First-principles data

Task: estimate the vdW-DF-cx result for Cd3 In4 Mg4 Zn1 (space group P-43m, cubic) (remark: doubtful: it includes the strain energy of another functional's geometry).
Answer: ΔE_mix vs. F-43m MgZnIn and F-43m MgCdIn -0.260 meV atom⁻¹

Q: What does vdW-DF-cx give for Cd1 In2 Mg2 Zn1 (space group P-4m2, tetragonal) (remark: doubtful: it includes the strain energy of another functional's geometry)?
A: The ΔE_mix vs. F-43m MgZnIn and F-43m MgCdIn is -0.734 meV atom⁻¹.